According to DFT-PBEsol, ordered Cd0.25Hg0.5Zn0.25S (R3m) (remark: without LO-TO splitting) has a top optical phonon of 319 cm-1.
According to DFT-PBEsol, AlBCu2S4 (I-4) (+1.6% isotropic strain within the (001) plane) has an energy relative to the unstrained cell of 3.207 meV/atom and a mean in-plane stress, positive in tension of 1.992 GPa.
According to rev-vdW-DF2, intermetallic TiPtAl (P63/mmc) (+2.4% strain along [11-20], no Poisson relaxation) has a density of states within about 0.2 eV of the Fermi level of 0.707 states/eV per atom.
At the DFT-r2SCAN level, barium palladium silicide (BaPd2Si) (R-3m) (at the lattice parameters of BaPd2Ga) shows a resistivity from phonons at 300 K (in the basal plane) of 14.22 μΩ cm, a resistivity from phonons at 300 K (along c) of 277.5 μΩ cm, an electron-phonon coupling constant λ of 0.547 and an electrons' mean free path at 300 K of 5.851 nm.